First-principles data

[DFT (r2SCAN)] In2GaAs3 (C2221, orthorhombic), (110) facet, thickness t = 17.0 Å: theoretical VBM–CBM gap = 1.1 eV
[r2SCAN+SOC] ScHf2N3 (P-3m1), (10-10) surface, 8.2 Å film: theoretical VBM–CBM gap = 0.0 eV
[hybrid DFT (HSE06)] Ca3MgLa2Pt4 (C222): theoretical VBM–CBM gap = 0.0 eV
[DFT (r2SCAN)] Sc2AgGa2 (P4/mbm, tetragonal), (100) facet, thickness t = 10.1 Å: theoretical VBM–CBM gap = 0.0 eV
[PBEsol+DMFT] MnHfF6 (R-3): theoretical VBM–CBM gap = 5.8 eV
[rVV10] Hf3Zr2SSe9 (Cm, monoclinic), two-dimensional structure, 1L: theoretical VBM–CBM gap = 0.6 eV
[hybrid DFT (HSE06)] TaW4 (I4/m, tetragonal), (100) facet, thickness t = 7.1 Å: theoretical VBM–CBM gap = 0.0 eV
[r2SCANh] KAgReBr5Cl (P1, triclinic) (remark: doubtful): theoretical VBM–CBM gap = 2.2 eV
[GLLB-SC] ordered PbS0.5Te0.5, two-dimensional structure: theoretical VBM–CBM gap = 2.0 eV
[DFT (LDA)] Ru4Pt3 (I4/mmm, tetragonal), (110) facet, thickness t = 9.5 Å: theoretical VBM–CBM gap = 0.0 eV
[HSE06+D3(BJ)] PtTeSe4 (P-1, triclinic), two-dimensional structure, 2-layer: theoretical VBM–CBM gap = 0.9 eV
[hybrid DFT (HSE06)] ScNi3Ga2 (P63/mmc, hexagonal), (10-10) facet, thickness t = 7.0 Å: theoretical VBM–CBM gap = 0.0 eV
[HSE12s+SOC] Pt3Au2Cu4 (C2/m, monoclinic), (100) facet, thickness t = 8.0 Å: theoretical VBM–CBM gap = 0.0 eV
[hybrid DFT (HSE06)] molybdenum dioxydichloride (Pmc21, orthorhombic), two-dimensional structure, 1L: theoretical VBM–CBM gap = 3.3 eV
[HISS] Zr3RhNi2Ga3 (P-62m, hexagonal), (10-10) facet, thickness t = 17.9 Å: theoretical VBM–CBM gap = 0.0 eV
[LDA (VWN)] RuNiCuAl2 (I4mm), (100) surface, 7.4 Å film: theoretical VBM–CBM gap = 0.0 eV
[HISS] Pt3Al (Pm-3m, cubic): theoretical VBM–CBM gap = 0.0 eV
[HSEsol] SnGeCSi5 (P222, orthorhombic): theoretical VBM–CBM gap = 0.0 eV
[hybrid DFT (HSE06)] Al6PAs5 (C2, monoclinic), (100) facet, thickness t = 6.0 Å: theoretical VBM–CBM gap = 1.0 eV
[DFT-PBEsol] TaNb2Mo3 (Cmmm), (010) surface, 4.6 Å film: theoretical VBM–CBM gap = 0.0 eV
[SCAN] HfTiSi2O8 (Imm2, orthorhombic): theoretical VBM–CBM gap = 2.3 eV
[GAM] CuAuIn4 (I422): theoretical VBM–CBM gap = 0.0 eV
[hybrid DFT (HSE06)] MgNi2Si2, (100) film, about 11 Å thick (on the ordered crystal's own axes), with Sc for the outermost Mg: theoretical VBM–CBM gap = 0.0 eV
[GW (G₀W₀@r2SCAN)] BaAu2SnSeS3 (P1, triclinic): theoretical VBM–CBM gap = 2.1 eV